BaMg2FeH8 (P-3m1) by DFT (r2SCAN) (remark: without LO-TO splitting) -> highest-frequency Γ mode without LO–TO splitting 1867 cm^-1
BaB2S4 (Cc), at 300 K by DFT (r2SCAN) -> frequency ω at which the normalized cumulative κ<sub>L</sub> reaches 50% 38 cm^-1, frequency ω at which the normalized cumulative κ<sub>L</sub> reaches 90% 334 cm^-1